Computed values

| Compound | Symmetry | Theory | Density of states at the Fermi level [per eV per atom] |
|---|---|---|---|
| Y2MgCu3Ge4 | P-4m2 | DFT (r2SCAN) | 0.25 |